Calculated properties

Formula & System & Functional & Remark & N_contacts/A for Zr(film)–W(electrode) [per nm²] & Minimum d(Zr–W) across the interface (film Zr, electrode W) [Å] & Average contact length d_avg from zirconium in the film to tungsten in the electrode [Å] \\
\hline
a shorted capacitor of polar (Pca21) Hf0.5Zr0.5O2 (001) between W(110) electrodes & 8 cation planes thick, ordered alloy, bcc W strained to fit the film, abrupt single-domain model, polarization counted from cubic fluorite, with 1 O added for each outermost cation at its top interface, polarized away from the top interface, at the interface that the polarization points away from & r2SCAN+rVV10 & not checked against measurements & 11.4 & 3.22 & 3.58 \\